First-principles data

SG4 predicts that Sc5Pt4Ga in P4/mmm (remark: doubtful: it includes the strain energy of another functional's geometry) has a heat of formation of -1.1 eV atom⁻¹. r2SCAN predicts that In_Si (site 1 of 2) in two-layer pseudowollastonite (CaSiO3) (substitution level 1/6) has a total spin moment m_s of the cell of 1 Bohr magnetons and a largest single-site spin moment (m_max) of 0.244 Bohr magnetons. r2SCAN predicts that Pd2Au16In9 in I4mm (close pair) has an average DOS within approximately ±0.4 eV of the Fermi level of 0.310 states/eV per atom and an E(pair) − E(isolated defects) of -0.013 eV. r2SCAN predicts that the (100) surface of Mg3SnSe4 in I-42m (6.1 Å film) has a computed min. direct gap of 1.302 eV. PBEsol gives neutral V_Ga (9-fold site) in Lu5Ga3O in Fmmm (36-atom simulation cell, with respect to the elemental phases) a formation enthalpy of 2.5 eV. r²SCAN+D3(BJ)-ATM predicts that Sn substituting for Ru in BiRuF6 in R-3 (1 in 4) has a total spin moment m_s of the cell of 2 Bohr magnetons and a largest single-site spin moment (m_max) of 0.489 Bohr magnetons. r2SCAN predicts that the ScV2Ga4 (101) surface in I4/mmm (8.0 Å thick layer) has a mean nearest-neighbor separation of 2.562 Å, a slab thickness between the outermost nuclei of 6.522 Å and a minimum distance between any two atoms of 2.345 Å. HSE06 gives the ScCrO4 (110) surface in I4_1/amd (9.5 Å thick layer) a computed E_g of 1.4 eV. DD-r²SCANH gives neutral V_Se in Y2SSeH2 in P-3m1 (24-site supercell) a computed highest occupied to lowest unoccupied eigenvalue gap of 1.411 eV. r2SCAN predicts that ZrTi2N3 in P-3m1 has a cell parameter a of 3.082 Å and a unit-cell edge length c of 15.09 Å. HSE06 gives ordered AlSb0.375P0.625 in C2 a mean interatomic distance between phosphorus and its 4 nearest neighbouring atoms of 2.415 Å and a mean interatomic distance between antimony and its 4 nearest neighbouring atoms of 2.602 Å. rev-vdW-DF2 predicts that delafossite PdCoO2 in R-3m has an average DOS within approximately ±0.4 eV of the Fermi level of 0.307 states/eV per atom. HSE06 gives neutral V_Pd (next to 2 Al, 6 Pd and 4 Sc) in Sc2Pd5Al in Pbam (32-site supercell) an average DOS within approximately ±0.4 eV of the Fermi level of 0.377 states/eV per atom. PBEsol gives the (10-10) surface of In3PAs2 in P-3m1 (3.4 Å film) a work function Φ of 4.5 eV. HSE06 predicts that the (010) surface of HfNbTi2C4 in Cm (4.7 Å film) has an average DOS within approximately ±0.2 eV of the Fermi level of 0.308 states/eV per atom. HSE06 predicts that the Ir7Rh3 (100) surface in C2/m (13.5 Å thick layer) (remark: doubtful: it includes the strain energy of another functional's geometry) has a γ_surf of 3.1 J/m2.